Calculated properties

GFN1-xTB (tight binding) run on B2NAs in P-4m2, tetragonal, (110) in-plane biaxial strain of +1% finished: lowest q = 0 optical phonon frequency ν_opt (minus sign if imaginary) = 307.3 cm-1
PBE+D3(BJ) run on ordered MoS0.5Se1.5 in P3m1, trigonal, (0001) in-plane biaxial strain of +1.5% finished: lowest q = 0 optical phonon frequency ν_opt (minus sign if imaginary) = 30.02 cm-1
GFN1-xTB (tight binding) run on ordered AlP0.5As0.25Sb0.25 in Pmm2, orthorhombic, under uniaxial strain of +3% in the [001] direction finished: lowest q = 0 optical phonon frequency ν_opt (minus sign if imaginary) = 38.89 cm-1
PET-OMat-S (machine-learned potential) run on ZrCr3B2 in P6/mmm, hexagonal finished: lowest q = 0 optical phonon frequency ν_opt (minus sign if imaginary) = 155.6 cm-1
PBE run on Sr2GaTaO6 in I4/m, tetragonal, +1% (001) biaxial strain, out-of-plane dimension fixed finished: lowest q = 0 optical phonon frequency ν_opt (minus sign if imaginary) = -46.14 cm-1, average electronic part of the relative permittivity = 4.541, n_∞ (orientational average) = 2.131, birefringence n_∥ − n_⊥ relative to the optic axis = 0.010
PBEsol run on ordered CuIn0.5Al0.5O2 in C2/m, monoclinic finished: lowest q = 0 optical phonon frequency ν_opt (minus sign if imaginary) = 104.7 cm-1
PET-OMAD-S (machine-learned potential) run on Ga7BP8 in Pm finished: lowest q = 0 optical phonon frequency ν_opt (minus sign if imaginary) = 78.19 cm-1
SevenNet-0 (machine-learned potential) run on ordered HgS0.25Se0.5Te0.25 in P3m1, trigonal, in the Cd4SSe2Te lattice finished: lowest q = 0 optical phonon frequency ν_opt (minus sign if imaginary) = 12.10 cm-1
r²SCAN run on ordered CdSe0.5Te0.5 in R3m, rhombohedral, in the Hg2SeTe lattice finished: lowest q = 0 optical phonon frequency ν_opt (minus sign if imaginary) = 31.85 cm-1
PBEsol run on Sc2YAlN4 in P4/mmm finished: lowest q = 0 optical phonon frequency ν_opt (minus sign if imaginary) = -186.4 cm-1
EAM (force field) run on PtPdNi2 in C2/m, monoclinic finished: lowest q = 0 optical phonon frequency ν_opt (minus sign if imaginary) = 103.5 cm-1
PET-OMAD-S (machine-learned potential) run on TiWO5 in I4mm, tetragonal finished: lowest q = 0 optical phonon frequency ν_opt (minus sign if imaginary) = -180.6 cm-1
PBEsol run on TiN, (001) in-plane biaxial strain of +1% finished: lowest q = 0 optical phonon frequency ν_opt (minus sign if imaginary) = 503.5 cm-1
vdW-DF run on rutile TiO2 in P42/mnm finished: lowest q = 0 optical phonon frequency ν_opt (minus sign if imaginary) = -130.5 cm-1
rVV10 run on Ga2AlBN4 in Cm finished: lowest q = 0 optical phonon frequency ν_opt (minus sign if imaginary) = -60.14 cm-1
SevenNet-l3i5+D3(BJ) (machine-learned potential) run on tetradymite-type Sb2SeTe2, +2% (0001) biaxial strain, out-of-plane dimension fixed finished: lowest q = 0 optical phonon frequency ν_opt (minus sign if imaginary) = 39.96 cm-1
PBEsol run on InAlO3 in R3c finished: lowest q = 0 optical phonon frequency ν_opt (minus sign if imaginary) = 144.3 cm-1
PBE run on Ti5SnN6 in C2/m, monoclinic finished: lowest q = 0 optical phonon frequency ν_opt (minus sign if imaginary) = 126.5 cm-1
SevenNet-0 (machine-learned potential) run on CrSi2 in P6422, -1.5% biaxial strain in the (0001) plane finished: lowest q = 0 optical phonon frequency ν_opt (minus sign if imaginary) = 114.5 cm-1
vdW-DF run on IrO2, sheet, in-plane ε_xx = ε_yy = +0.5% finished: lowest q = 0 optical phonon frequency ν_opt (minus sign if imaginary) = 397.7 cm-1
PBE run on NaZn2 in Fd-3m, cubic, at a pressure of 2.5 GPa (remark: doubtful) finished: lowest q = 0 optical phonon frequency ν_opt (minus sign if imaginary) = 94.16 cm-1
vdW-DF-C09 run on ordered Zr1.5Ti1.5Hg in R32, rhombohedral finished: lowest q = 0 optical phonon frequency ν_opt (minus sign if imaginary) = 90.31 cm-1
PBEsol run on SnSi3 in Pm finished: lowest q = 0 optical phonon frequency ν_opt (minus sign if imaginary) = 45.75 cm-1
PBE+D3(BJ) run on Al2AsP in P-4m2, -1.5% uniaxial strain along [001] finished: lowest q = 0 optical phonon frequency ν_opt (minus sign if imaginary) = 114.2 cm-1, average electronic part of the relative permittivity = 8.685